1. (001)-oriented Sb2Te5O16F8 surface (P-1, no. 2): HSE06, with the vacuum from r2SCAN+rVV10 ionisation energy by HSE06 11.40 eV, electron affinity by HSE06 at the most stable face 7.99 eV
2. Zn2P2SeS5 (P-1), (001) surface: HSE06, with the vacuum from r2SCAN+rVV10 ionisation energy by HSE06 6.48 eV, electron affinity by HSE06 3.39 eV